Simulation summary

| Crystal | Symmetry | Case | Theory | Remark | Result |
|---|---|---|---|---|---|
| bcc tantalum | - | (001) surface, 16.4 Å film | GGA-PBEsol | - | mean nearest-neighbor separation 2.798 Å; film thickness measured between the outermost atomic centers 14.45 Å; minimum interatomic distance 2.737 Å |
| rhombohedral ordered Zr0.5Ti0.5N | #166 | (10-10) surface, 3.6 Å film | GGA-PBEsol | - | mean nearest-neighbor separation 2.050 Å; film thickness measured between the outermost atomic centers 2.447 Å; minimum interatomic distance 1.975 Å |
| trigonal VCrSe2 | #164 | (10-10) surface, 6.3 Å film | GGA-PBEsol | not the ground state | mean nearest-neighbor separation 2.452 Å; film thickness measured between the outermost atomic centers 5.116 Å; minimum interatomic distance 2.386 Å |
| monoclinic Cu3Al2 | #12 | (001) surface, 10.3 Å film | GGA-PBEsol | - | mean nearest-neighbor separation 2.453 Å; film thickness measured between the outermost atomic centers 7.996 Å; minimum interatomic distance 2.392 Å |
| InAlO3 | C2/m | (100) surface, 19.2 Å film | GGA-PBE | - | mean nearest-neighbor separation 1.860 Å; film thickness measured between the outermost atomic centers 17.01 Å; minimum interatomic distance 1.763 Å |
| orthorhombic silver metagermanate | #59 | (100) surface, 6.1 Å film | GGA-PBEsol | - | mean nearest-neighbor separation 1.874 Å; film thickness measured between the outermost atomic centers 5.245 Å; minimum interatomic distance 1.689 Å |
| tetragonal Y2Si3N4O3 | #113 | (100) surface, 7.6 Å film | GGA-PBE | - | mean nearest-neighbor separation 1.738 Å; film thickness measured between the outermost atomic centers 6.401 Å; minimum interatomic distance 1.586 Å |
| B2 TiRu | Pm-3m | (110) surface, 8.6 Å film | GGA-PBEsol | - | mean nearest-neighbor separation 2.578 Å; film thickness measured between the outermost atomic centers 6.468 Å; minimum interatomic distance 2.517 Å |
| tetragonal lutetium niobate | #141 | (110) surface, 10.1 Å film | GGA-PBEsol | - | mean nearest-neighbor separation 1.902 Å; film thickness measured between the outermost atomic centers 9.578 Å; minimum interatomic distance 1.830 Å |
| rhombohedral CoNiGeSi3 | #160 | (11-20) surface, 3.9 Å film | GGA-PBE | - | mean nearest-neighbor separation 2.311 Å; film thickness measured between the outermost atomic centers 2.195 Å; minimum interatomic distance 2.271 Å |
| YLuO3 | P3m1 | (11-20) surface, 3.6 Å film | r²SCAN | - | mean nearest-neighbor separation 2.094 Å; film thickness measured between the outermost atomic centers 2.236 Å; minimum interatomic distance 2.070 Å |
| 1T-SnSSe | - | isolated sheet, 1 layer | PBE+D3(BJ) | - | mean nearest-neighbor separation 2.638 Å; out-of-plane distance between the outermost atoms 3.082 Å; a 3.739 Å |
| L10 NiCu | - | (101) surface, 8.0 Å film | LDA | - | mean nearest-neighbor separation 2.408 Å; film thickness measured between the outermost atomic centers 6.041 Å; minimum interatomic distance 2.377 Å |
| trigonal PtCu2 | #164 | (11-20) surface, 5.4 Å film | GGA-PBE | - | mean nearest-neighbor separation 2.508 Å; film thickness measured between the outermost atomic centers 4.039 Å; minimum interatomic distance 2.463 Å |
| PdAuSn2 | - | (10-10)-oriented slab, about 15 Å thick, with Sb for the outermost Sn | GGA-PBE | - | mean nearest-neighbor separation 2.755 Å; out-of-plane distance between the outermost atoms 13.09 Å; nearest-neighbour distance from a substitution site to the rest of the slab 2.745 Å |
| 1T-vanadium ditelluride | - | isolated sheet, 2 layers | PBE+D3(BJ) | - | mean nearest-neighbor separation 2.674 Å; out-of-plane distance between the outermost atoms 9.974 Å; average interlayer spacing 6.488 Å |
| WRe2S6 | - | isolated sheet | GGA-PBEsol | - | mean nearest-neighbor separation 2.393 Å; out-of-plane distance between the outermost atoms 3.217 Å; a 5.334 Å; average nearest-neighbor distance around Re (CN = 6) 2.391 Å |
| rhombohedral HfTiC | #160 | (11-20) surface, 6.3 Å film | GGA-PBEsol | - | mean nearest-neighbor separation 2.075 Å; film thickness measured between the outermost atomic centers 4.751 Å; minimum interatomic distance 2.000 Å |
| tetragonal zirconium trialuminide | - | (100) surface, 10.0 Å film | GGA-PBEsol | - | mean nearest-neighbor separation 2.815 Å; film thickness measured between the outermost atomic centers 8.325 Å; minimum interatomic distance 2.782 Å |
| monoclinic MnP2SnS6 | #5 | isolated sheet, 2 layers | rev-vdW-DF2 | - | mean nearest-neighbor separation 2.189 Å; out-of-plane distance between the outermost atoms 9.861 Å; average interlayer spacing 6.494 Å |
| tetragonal Ti2AuCu | #99 | (110) surface, 6.8 Å film | GGA-PBEsol | - | mean nearest-neighbor separation 2.595 Å; film thickness measured between the outermost atomic centers 4.572 Å; minimum interatomic distance 2.488 Å |
| NbSnS4 | C2/m | sheet, 2 layers | PBE+D3(BJ) | - | mean nearest-neighbor separation 2.476 Å; out-of-plane distance between the outermost atoms 8.601 Å; average interlayer spacing 5.640 Å |
| cubic aluminum nitride | #216 | (110) surface, 9.3 Å film | r²SCAN | - | mean nearest-neighbor separation 1.841 Å; film thickness measured between the outermost atomic centers 7.683 Å; minimum interatomic distance 1.779 Å |
| tetragonal WGeSi | #107 | (100) surface, 6.6 Å film | GGA-PBE | - | mean nearest-neighbor separation 2.593 Å; film thickness measured between the outermost atomic centers 5.217 Å; minimum interatomic distance 2.539 Å |
| monoclinic zinc germanium nitride | #14 | (010) surface, 9.6 Å film | GGA-PBEsol | - | mean nearest-neighbor separation 1.861 Å; film thickness measured between the outermost atomic centers 8.092 Å; minimum interatomic distance 1.745 Å |
| 4H-tin disulfide | - | isolated sheet, 5 layers | PBE+D3(BJ) | - | mean nearest-neighbor separation 2.580 Å; out-of-plane distance between the outermost atoms 26.32 Å; average interlayer spacing 5.840 Å |
| monoclinic indium oxide | #12 | (100) surface, 5.8 Å film | GGA-PBEsol | - | mean nearest-neighbor separation 2.091 Å; film thickness measured between the outermost atomic centers 4.295 Å; minimum interatomic distance 2.037 Å |
| BaNi2AsP | I4mm | (100) surface, 4.0 Å film | GGA-PBEsol | - | mean nearest-neighbor separation 2.354 Å; film thickness measured between the outermost atomic centers 3.657 Å; minimum interatomic distance 2.144 Å |
| rhombohedral bismuth telluride | #166 | isolated sheet, 2 layers | PBE+D3(BJ) | - | mean nearest-neighbor separation 3.098 Å; out-of-plane distance between the outermost atoms 17.72 Å; average interlayer spacing 10.16 Å |
| zinc-blende GaN | F-43m | (110) surface, 4.8 Å film | GGA-PBEsol | - | mean nearest-neighbor separation 1.872 Å; film thickness measured between the outermost atomic centers 3.274 Å; minimum interatomic distance 1.842 Å |
| rock-salt hafnium nitride | #225 | (110) surface, 8.0 Å film | GGA-PBE | - | mean nearest-neighbor separation 2.187 Å; film thickness measured between the outermost atomic centers 6.304 Å; minimum interatomic distance 2.135 Å |
| hexagonal WSeTe | #186 | isolated sheet, 2 layers | rev-vdW-DF2 | - | mean nearest-neighbor separation 2.615 Å; out-of-plane distance between the outermost atoms 10.32 Å; average interlayer spacing 6.804 Å |